Computed values

TiAg in Pmma, orthorhombic, +2.4% equibiaxial strain in (010), other strain components zero
functional: PET-OMat-S (machine-learned potential)
remark: without LO-TO splitting
highest-frequency Γ mode without LO–TO splitting: 169 cm^-1

LaNaOTe in P4/nmm
functional: hybrid DFT (HSE06)
E_form: -2.32 eV/atom

CaAg4P2 in Cmmm, orthorhombic, (001) biaxial strain, ε = +0.8%
functional: DFT (LDA)
density of states N(E) averaged over approximately E_F ± 0.2 eV: 0.269 states/eV per atom

Ta2Nb2CN in P-3m1, on the lattice of Ta2Mo2CN
functional: DFT (PBEsol)
ρλ product along [001]: 10.88 10⁻¹⁶ Ω m²

SiCl4 in C2/c, at 3 GPa
functional: rev-vdW-DF2
lowest zone-center optical phonon frequency (negative if imaginary): 68.18 cm^-1

BaPbCdO2Br2 in Cm, monoclinic
functional: DFT (r2SCAN)
average volume per atom: 24.8 Å3/atom

InAu2Sb in Pm, monoclinic, -1.5% uniaxial strain parallel to [010]
functional: DFT (PBEsol)
lowest zone-center optical phonon frequency (negative if imaginary): 40.85 cm^-1

ordered Sc0.5Al0.5N in P2/m, monoclinic
functional: SCAN
remark: doubtful: it includes the strain energy of another functional's geometry
E_form: -1.76 eV/atom